Calculated properties

| compound | symmetry | functional | bulk modulus [GPa] |
|---|---|---|---|
| monoclinic SbAs3Se6 | P2_1/m | r²SCAN+rVV10 | 27 |